First-principles data

* AlN (aluminium nitride), ruthenium on the aluminum site, charge 0, spin 1/2, about C1 symmetry, nucleus: Al with 4 N at 1.88 to 1.89 Å, 3.15 Å from the atom with the most spin: DD-PBE0 on HSE06 geometries (remark: the isotropic part lacks core polarization) ²⁷Al isotropic hyperfine coupling constant 15.9 MHz, axial part b of the aluminum-27 hyperfine interaction (A∥ = A<sub>iso</sub> + 2b) 0.99 MHz
* θ-aluminum(III) oxide, defect pair of magnesium on the aluminum site and gallium on the aluminum site, charge 0, spin 1/2, on the Al site with 4 O at a mean 1.77 Å and the Al site with 6 O at a mean 1.93 Å, about C1 symmetry, nucleus: O with 2 Al at 1.72 to 1.73 Å and 1 Mg at 1.96 Å, 2.87 Å from the atom with the most spin: r²SCAN on HSE06 geometries (remark: HSE06, which gave the structure, may spread the hole too far) e²qQ/h for ¹⁷O 2.32 MHz, net spin within the atom's Voronoi cell 0.059 electrons
* aqueous-phase [Y(C<sub>4</sub>H<sub>5</sub>O<sub>6</sub>)(H<sub>2</sub>O)<sub>6</sub>]2+, dodecahedral, singlet, ligand bound by 1 alcohol OH and 1 carboxyl O, protonated at alcohol O, carboxyl O and coordinated alcohol O; ligand, in any protonation state: L-tartrate: ωB97M-V/SMD//B3LYP-D4 with no outer waters WBI of the Y–O bond to the ligand's carboxyl group 0.39, Y–ligand alcohol OH Wiberg bond index 0.30, lowest Y–OH2 Wiberg bond index 0.30, max Wiberg BO for Y–aqua bonds 0.33
* layered hexagonal (held flat) AlN with Mg on 16.7% of the cation sites and Ti on 16.7% of the cation sites, clamped to the wurtzite phase's (0001) plane at -2% biaxial strain, one quasi-random Al32Mg8Ti8N48 cell: PBEsol (remark: not checked against measurements) a lattice parameter 3.129 angstrom, c-axis lattice constant 4.494 angstrom
* hydroxylated m-ZrO<sub>2</sub>(-111) at a bridging OH coverage of 4.5 nm⁻², reacted H2Se (split into HSe (on Zr) and H (on O)), at a coverage of 0.75/nm²: r²SCAN on r²SCAN+rVV10 geometries (remark: other products may be lower) vacuum level with the adsorbate relative to that of the adsorbate-free surface 0.29 eV
* hydroxylated m-HfO<sub>2</sub>(001) with 7.6 bridging OH per nm², reaction O-H* + O-ZnEt* → (O)2Zn* + C2H6 (later ligand exchange; following O-H* + ZnEt2 → O-ZnEt* + C2H6; the grafted Zn is bonded to two O and one OH of the surface), cell area 1.06 nm²: rev-vdW-DF2//r²SCAN+rVV10 (remark: r2SCAN+rVV10 missed its lab check on barriers) activation energy 1.66 eV
* GaN (gallium mononitride), defect pair of iron on the gallium site and calcium on the gallium site, charge -1, spin 5/2, about Cs symmetry, nucleus: Ga with 4 N at 1.94 to 1.96 Å, 3.19 Å from the atom with the most spin, mean of 2 alike: HSE06 (remark: the isotropic part lacks core polarization) isotropic hf interaction constant a of ⁶⁹Ga 5.93 MHz, axial hyperfine coupling constant b of ⁶⁹Ga (with A∥ = a + 2b) 0.91 MHz
* amorphous indium-zinc oxide (1:1 In:Zn), O atom (bonded to 2 In and 2 Zn; 3.14 Å from the defect) at an O vacancy (charge 0; the missing O was bonded to 2 In and 2 Zn; nearest metals Zn at 1.7 Å, In at 1.8 Å, In at 2.1 Å, Zn at 2.3 Å and Zn at 3.0 Å): HSE06 on r²SCAN geometries (remark: such values missed their lab check; a learned potential made the glass) ¹⁷O NMR quadrupolar coupling parameter C_Q 1.89 MHz